* PH3 adsorbed on TiN(111) terminated by a complete F layer on the sites of the next N layer, coverage 1.08 per nm², intact: r2SCAN+rVV10 (remark: not checked against measurements; an idealized termination) energy of adsorption, negative when adsorption is favorable -0.17 eV
* beta-Ga2O3 (C2/m), Fe on Ga's site next to Zr on Ga's site, in its lowest form at each charge: DD-r2SCAN (remark: the supercell may bias an open shell's anisotropy; not checked against measurements) biaxial strain coefficient of the formation energy ((001) plane, tensile strain positive) in charge state +1, Fermi energy at the valence-band maximum -175 meV/%, slope of defect formation energy vs. tensile strain, uniaxial stress along [100], charge +1, Fermi level at the valence band edge -36 meV/%
* amorphous indium-zinc oxide (1:3 In:Zn), Zn atom (bonded to 3 O; to 4 O without the defect; 1.79 Å from the defect) at an O vacancy (charge 0; the missing O was bonded to 2 In and 2 Zn; nearest metals Zn at 1.8 Å, In at 2.2 Å, In at 2.2 Å, Zn at 2.4 Å and Zn at 3.1 Å): LAK on r2SCAN geometries (remark: such values missed their lab check; a learned potential made the glass; it may ionize in a larger cell) ⁶⁷Zn NMR quadrupolar coupling parameter C_Q -13.3 MHz
* interstitial-type O defect near the boundary of non-crystalline HfO2 on non-crystalline In2O3, 1.4 Å into the amorphous In2O3 from interface 1, bonded to 2 In + 1 O at charge +2, bonded to 4 In at charge -2: HSE (remark: one site in one model; not converged with the cell's size; its depth differs with its charge; this method missed its lab check) effective Hubbard correlation energy U of the defect at charge 0 1.42 eV
* elementary step CH3NC(CH3)NC* + * → CH2NC(CH3)NC* + H* on Co(0001): RPBE//rev-vdW-DF2 barrier height from the adsorbed reactant to the transition state 0.99 eV
* otherwise H-covered InN(0001)-2×2 with N adatoms, reaction C2H5* + H* → C2H6(g) (recombinative desorption) at an adatom and the nearest rest atom (N-C2H5 and In-H), 1.30 nm² cell: transition-state theory on RPBE//r2SCAN+rVV10 (remark: r2SCAN+rVV10 missed its lab check on barriers) log10 of the rate coefficient for crossing the barrier, in s⁻¹, at 400 °C -12.5, log10 of the rate coefficient for crossing the barrier, in s⁻¹, at 550 °C -7.6, log10 of the rate coefficient for crossing the barrier, in s⁻¹, at 700 °C -4.2
* amorphous indium-gallium oxide (1:5 In:Ga), Ga atom (bonded to 5 O; 3.41 Å from the defect) at interstitial H (charge -1; as a hydroxyl; nearest metals In at 2.5 Å, Ga at 2.6 Å, Ga at 2.6 Å, In at 3.0 Å and Ga at 3.2 Å): LAK on r2SCAN geometries (remark: such values missed their lab check; a learned potential made the glass; metals trap two of the electrons, and in HSE06 such forms are almost never as stable as charge +1; the sign means little, as η is near 1) C_Q(⁷¹Ga) 15.9 MHz
* C (Fd-3m), interstitial H at the 90° Shockley partial, Burgers vector 1/6⟨112⟩, line along ⟨110⟩, glide plane (111), core structure: glide set, with the double-period reconstruction, one defect per 10.1 Å of line: dielectric-dependent r2SCAN hybrid on r2SCAN geometries (remark: the same calculation in r2SCAN missed its lab check in Si) dislocation binding energy of the defect with charge 0, positive if attractive 2.97 eV